Calculated properties

According to PBEsol ΔSCF on r2SCAN+rVV10 geometries, a surface Ir atom (bonded to 9 Ir, and to O of the adsorbate; 0.1 Å above the adsorbate-free surface's top heavy atom) beside intact adsorbed HCOOH on bare Ir(111) slab (adsorbate coverage of 0.98 per nm²) has an Ir 4f7/2 core-level binding energy relative to EF (calibrated against one experimental peak) of 60.69 eV and an Ir 4f7/2 chemical shift referenced to the substrate's own Ir 4f7/2 line of -0.12 eV.